copper tin chloride (Cu2SnCl6) in R3, No. 146, free-standing 2D crystal, thickness 1 layer
functional: rVV10
valence band maximum below the vacuum level: 6.22 eV

indium aluminum selenide (InAlSe2) in C2/c, No. 15, (001) surface, 17.2 Å thin film
functional: r²SCAN
valence band maximum below the vacuum level: 4.95 eV

RbAuBr4 (rubidium tetrabromoaurate) in P2_1/c, No. 14, (001) surface, 17.5 Å thin film
functional: mBEEF
valence band maximum below the vacuum level: 7.27 eV

CoTeBr in C2/m, No. 12, free-standing 2D crystal, thickness of 5 layers
functional: rVV10
valence band maximum below the vacuum level: 5.12 eV